gallium zinc oxide (amorphous, 1 Ga per 5 Zn), Zn atom (neighbours O at 1.89, 1.91 and 1.92 Å; H at 1.83 Å; nearest metal Zn at 2.69 Å; 1.83 Å from the defect) at interstitial H (charge 0; as H on metal; nearest metals Zn at 1.8 Å, Zn at 1.8 Å, Zn at 2.6 Å, Zn at 2.7 Å and Zn at 3.1 Å) by DFT-r2SCAN (remark: a learned potential made the glass; the structure isn't a minimum in HSE06; this form is never the stable one in HSE06) → net s spin on the atom (in its PAW sphere) -0.007 electrons, net p spin on the atom (in its PAW sphere) 0.009 electrons, net d spin on the atom (in its PAW sphere) 0.040 electrons
gaseous WCl(OH), name: chloro(hydroxo)tungsten by ωB97M-V without VV10//ωB97X-D3(BJ) (remark: a ground state's spin is unsure) → dipole moment 2.75 D